Computed values

When Sc2SnSe4 (space group C2/m) is calculated with r²SCAN, the ⟨d⟩ from the Sc site to its 6 NNs is 2.728 Å.

We ran r²SCAN on ScAlSi2O7 (space group C2) and found that its ⟨d⟩ from the Sc site to its 6 NNs is 2.158 Å.

When Na2ScSbTe4 (space group P2/m) is calculated with r²SCAN, the ⟨d⟩ from the Sc site to its 6 NNs is 2.972 Å.

We ran r²SCAN on Sc4GaPS2 (space group P2/m) and found that its ⟨d⟩ from the Sc site to its 6 NNs is 2.662 Å.

We ran r²SCAN on Mg2ScAl3O8 (space group Cm) and found that its ⟨d⟩ from the Sc site to its 6 NNs is 2.079 Å.

When Sc2BiSbSe4Te2 (space group Cm) is calculated with r2SCAN+D3(BJ), the ⟨d⟩ from the Sc site to its 6 NNs is 2.749 Å.